Simulation summary

Within MACE-MPA-0 (machine-learned potential), RuS2 (P-3m1) (remark: doubtful: it includes the strain energy of another functional's geometry) is found to have an energy relative to the pyrite structure of 340.7 meV/atom.